Crystal & Symmetry & Case & Functional & Remark & Result \\
\hline
α-Al$_{2}$O$_{3}$ & - & Pt interstitial defect, charge -1, spin 1/2, about C1 symmetry, nucleus: O with 3 Al at 1.77 to 1.95 Å, 2.68 Å from the atom with the most spin & DFT-HSE06 & this charge is never the stable one & isotropic ¹⁷O hyperfine coupling a -38.5 MHz; axial ¹⁷O hyperfine coupling b (A∥ = a + 2b) -3.00 MHz; quadrupole coupling eQVzz/h of ¹⁷O 1.79 MHz; field-gradient asymmetry η 0.73; net spin on the atom (in its Voronoi cell) 0.021 electrons; net s spin on the atom (in its PAW sphere) 0.004 electrons \\
baddeleyite (O$_{2}$Zr) & - & Ge-Ge pair (Ge$_\text{Zr}$–Ge$_\text{Zr}$), charge +1, spin 1/2, about Ci symmetry, nucleus: O with 3 Zr at 2.09 to 2.19 Å, 2.5 Å from the atom with the most spin, mean of 2 alike & DD-PBE0 on HSE06 geometries & - & isotropic ¹⁷O hyperfine coupling a -5.15 MHz; axial ¹⁷O hyperfine coupling b (A∥ = a + 2b) -2.91 MHz; quadrupole coupling eQVzz/h of ¹⁷O -1.24 MHz; net spin on the atom (in its Voronoi cell) 0.015 electrons \\
rutile GeO2 & P42/mnm & Cu on Ge's site, charge +1, spin 2, about C2v symmetry, nucleus: O with 1 Cu at 1.98 Å and 2 Ge at 1.98 to 2.04 Å, 1.98 Å from the atom with the most spin, mean of 2 alike & r2SCAN on HSE06 geometries & not a gapped ground state in this method; in a test radical the isotropic part was over 25% off the all-electron value & isotropic ¹⁷O hyperfine coupling a -30.8 MHz; axial ¹⁷O hyperfine coupling b (A∥ = a + 2b) -19.8 MHz \\
monoclinic HfO2 & P21/c & Lu on Hf's site next to interstitial Cu, charge +1, spin 1/2, about C1 symmetry, nucleus: O with 1 Cu at 1.91 Å and 3 Hf at 2.13 to 2.19 Å, 1.91 Å from the atom with the most spin & DD-PBE0 on HSE06 geometries & - & isotropic ¹⁷O hyperfine coupling a -32.4 MHz; axial ¹⁷O hyperfine coupling b (A∥ = a + 2b) -17.1 MHz; quadrupole coupling eQVzz/h of ¹⁷O -3.25 MHz; net spin on the atom (in its Voronoi cell) 0.094 electrons \\
hexagonal La$_{2}$O$_{3}$ & - & Si-vacancy pair (Si$_\text{La}$–Va$_\text{La}$), charge -1, spin 1/2, about C1 symmetry, nucleus: O with 1 O at 2.40 Å and 4 La at 2.48 to 3.04 Å, with the most spin & PBEsol on HSE06 geometries & this charge is never the stable one & isotropic ¹⁷O hyperfine coupling a -23.9 MHz; axial ¹⁷O hyperfine coupling b (A∥ = a + 2b) -88.4 MHz; quadrupole coupling eQVzz/h of ¹⁷O -9.88 MHz; net spin on the atom (in its Voronoi cell) 0.614 electrons \\
MgO & Fm$\bar{3}$m & N-N pair (N$_\text{O}$–N$_\text{O}$), charge +2, spin 1, about D2h symmetry, nucleus: O with 6 Mg at 2.06 to 2.17 Å, 3.41 Å from the atom with the most spin, mean of 8 alike & PBEsol on HSE06 geometries & - & isotropic ¹⁷O hyperfine coupling a -0.40 MHz; axial ¹⁷O hyperfine coupling b (A∥ = a + 2b) -0.46 MHz; quadrupole coupling eQVzz/h of ¹⁷O -0.79 MHz; net spin on the atom (in its Voronoi cell) 0.004 electrons \\
alpha-quartz O$_{2}$Si & - & Ga-Li pair (Ga$_\text{Si}$–Li$_\text{i}$), charge -1, spin 1/2, about C1 symmetry, nucleus: O with 1 Si at 1.58 Å, 1 Li at 1.82 Å and 1 Ga at 2.01 Å, 2.01 Å from the atom with the most spin & DFT-HSE06 & this charge is never the stable one & isotropic ¹⁷O hyperfine coupling a -31.8 MHz; axial ¹⁷O hyperfine coupling b (A∥ = a + 2b) -1.40 MHz; quadrupole coupling eQVzz/h of ¹⁷O -4.23 MHz; field-gradient asymmetry η 0.24; net spin on the atom (in its Voronoi cell) 0.012 electrons; net s spin on the atom (in its PAW sphere) 0.003 electrons \\
HfO$_{4}$Si & I4$_{1}$/amd & B-vacancy pair (B$_\text{Si}$–Va$_\text{O}$), charge +2, spin 1/2, about Cs symmetry, nucleus: O with 1 B at 1.41 Å and 1 Hf at 2.25 Å, with the most spin & DD-PBE0 on HSE06 geometries & - & isotropic ¹⁷O hyperfine coupling a -58.0 MHz; axial ¹⁷O hyperfine coupling b (A∥ = a + 2b) -122 MHz; quadrupole coupling eQVzz/h of ¹⁷O -10.8 MHz; net spin on the atom (in its Voronoi cell) 0.771 electrons \\
ordered Hf$_{0.5}$Zr$_{0.5}$O$_{2}$ & Pc & Cr substituting for Hf, polar orthorhombic phase, Hf and Zr in alternate (001) planes, charge 0, spin 1, about C1 symmetry, nucleus: O with 1 Cr at 1.97 Å, 2 Zr at 2.15 to 2.28 Å and 1 Hf at 2.40 Å, 1.97 Å from the atom with the most spin & DD-PBE0 on HSE06 geometries & - & isotropic ¹⁷O hyperfine coupling a 3.90 MHz; axial ¹⁷O hyperfine coupling b (A∥ = a + 2b) 4.03 MHz; quadrupole coupling eQVzz/h of ¹⁷O -3.12 MHz; net spin on the atom (in its Voronoi cell) -0.028 electrons \\
cubic Y2O3 & Ia-3 & N on O's site next to a vacancy of Y, charge -3, spin 1/2, on the Y site with 6 O at a mean 2.28 Å, about C1 symmetry, nucleus: O with 4 Y at 2.27 to 2.29 Å, 3.15 Å from the atom with the most spin & r2SCAN on HSE06 geometries & in a test radical the isotropic part was over 25% off the all-electron value & isotropic ¹⁷O hyperfine coupling a -2.45 MHz; axial ¹⁷O hyperfine coupling b (A∥ = a + 2b) -1.53 MHz \\
rutile O$_{2}$Ti & P4$_{2}$/mnm & Ni substituting for Ti, charge +2, spin 1, about Cs symmetry, nucleus: O with 1 Ni at 1.86 Å and 2 Ti at 2.20 to 2.22 Å, with the most spin, mean of 2 alike & DFT-HSE06 & a lower, rearranged state exists; the ground state is unsure & isotropic ¹⁷O hyperfine coupling a -27.9 MHz; axial ¹⁷O hyperfine coupling b (A∥ = a + 2b) -65.6 MHz; quadrupole coupling eQVzz/h of ¹⁷O -12.2 MHz; field-gradient asymmetry η 0.76; net spin on the atom (in its Voronoi cell) 0.910 electrons; net s spin on the atom (in its PAW sphere) 0.013 electrons \\
bixbyite In2O3 & Ia-3 & Hg on In's site, charge 0, spin 1/2, on the In site with 6 O at a mean 2.19 Å, about C2 symmetry, nucleus: O with 3 In at 2.17 to 2.22 Å and 1 Hg at 2.25 Å, 2.81 Å from the atom with the most spin, mean of 2 alike & DFT-HSE06 & - & isotropic ¹⁷O hyperfine coupling a -32.1 MHz; axial ¹⁷O hyperfine coupling b (A∥ = a + 2b) -27.6 MHz; quadrupole coupling eQVzz/h of ¹⁷O -2.32 MHz; field-gradient asymmetry η 0.31; net spin on the atom (in its Voronoi cell) 0.165 electrons; net s spin on the atom (in its PAW sphere) 0.005 electrons \\
wurtzite OZn & - & Li-N pair (Li$_\text{Zn}$–N$_\text{O}$), charge -1, spin 1/2, about C3v symmetry, nucleus: O with 1 Li at 1.92 Å and 3 Zn at 1.93 to 1.94 Å, 3.35 Å from the atom with the most spin, mean of 3 alike & r2SCAN on HSE06 geometries & in a test radical the isotropic part was over 25% off the all-electron value & isotropic ¹⁷O hyperfine coupling a -1.68 MHz; axial ¹⁷O hyperfine coupling b (A∥ = a + 2b) -1.42 MHz \\
rutile SnO2 & P42/mnm & Ru on Sn's site, charge +1, spin 3/2, about D2h symmetry, nucleus: O with 3 Sn at 2.06 to 2.07 Å, 4.25 Å from the atom with the most spin, mean of 8 alike & PBEsol on HSE06 geometries & - & isotropic ¹⁷O hyperfine coupling a -0.49 MHz; axial ¹⁷O hyperfine coupling b (A∥ = a + 2b) -0.36 MHz; quadrupole coupling eQVzz/h of ¹⁷O 6.53 MHz; net spin on the atom (in its Voronoi cell) 0.005 electrons \\
beta-Ga$_{2}$O$_{3}$ & - & vanadium substituting for Ga, charge +1, spin 1/2, on the Ga site with 6 O at a mean 2.00 Å, about Cs symmetry, nucleus: O with 1 V at 1.87 Å and 2 Ga at 1.89 Å, 1.87 Å from the atom with the most spin & PBEsol on HSE06 geometries & - & isotropic ¹⁷O hyperfine coupling a 4.54 MHz; axial ¹⁷O hyperfine coupling b (A∥ = a + 2b) 2.13 MHz; quadrupole coupling eQVzz/h of ¹⁷O 4.38 MHz; net spin on the atom (in its Voronoi cell) -0.021 electrons \\
zircon-type O$_{4}$SiZr & - & F-vacancy pair (F$_\text{O}$–Va$_\text{Si}$), charge 0, spin 1/2, about Cs symmetry, nucleus: O with 1 O at 1.31 Å and 2 Zr at 2.17 to 2.84 Å, with the most spin, mean of 2 alike & r2SCAN on HSE06 geometries & in a test radical the isotropic part was over 25% off the all-electron value & isotropic ¹⁷O hyperfine coupling a -65.4 MHz; axial ¹⁷O hyperfine coupling b (A∥ = a + 2b) -86.0 MHz \\
GaInO$_{4}$Zn & P2/m & W-F pair (W$_\text{In}$–F$_\text{i}$), Ga and Zn ordered in rows, charge +1, spin 1/2, on the In site with 6 O at a mean 2.19 Å, about Cs symmetry, nucleus: O with 1 W at 2.02 Å, 1 Zn at 2.08 Å and 2 In at 2.23 to 2.24 Å, 2.02 Å from the atom with the most spin, mean of 2 alike & r2SCAN on HSE06 geometries & sensitive to the k-mesh; in a test radical the isotropic part was over 25% off the all-electron value & isotropic ¹⁷O hyperfine coupling a -12.3 MHz; axial ¹⁷O hyperfine coupling b (A∥ = a + 2b) -4.90 MHz \\